Simulation summary

Task: estimate the ωB97M-V/C-PCM//B3LYP-D4 result for the aqueous cleavage of the Si-C bond of Si(OH)3-CH(SiH3)2 (a cluster model of SiC or SiCO) by HF2⁻ (3 further explicit waters, etchant at 1 mol/L, associative path) (remark: this method missed its lab check).
Answer: free energy of the pre-reaction complex with respect to the isolated reactants at 25 °C 6.6 kJ mol⁻¹, G(TS1) − G(separated reactants) for Si–F formation at 25 °C 58.3 kJ mol⁻¹, ΔG<sub>IM</sub> relative to the sum of the isolated reactants (adduct intermediate, T = 25 °C) 38.1 kJ mol⁻¹, Gibbs energy at 25 °C of the second transition state, where the Si–C bond is cleaved and hydrogen is transferred, referenced to infinitely separated reactants 116.2 kJ mol⁻¹ and product-complex free energy at 25 °C, referenced to the free reactants -75.1 kJ mol⁻¹

Task: estimate the PBEsol ΔSCF on r²SCAN+rVV10 geometries result for a Br atom (in Br3Hf; bonded to Hf; one of 3 alike) of reacted HfBr4 (split into Br3ClHf (with Cl from the slab, with no bond to the surface) and Br (on Si)) on Cl-terminated Si(100)-(2×1) (one Cl per dimer atom) (θ = 0.85 nm⁻²) (remark: its lab check passed, but had no case like this; other products may be lower).
Answer: Br 3d5/2 core ionization energy (relative to the vacuum level of the surface with no adsorbate, calibrated using one experimental peak) 75.27 eV